DFT results

With GGA-PBEsol, we obtain for an Au interstitial defect in Ge (in the q = +1 charge state) (remark: the host's gap nearly or wholly closes in this functional; rough, as an atom is too loosely held to be harmonic; sensitive to a small gap between the defect's levels) a spring constant along the Au–Ge axis for each of the 6 nearest Ge atoms of 4.4 eV/Å².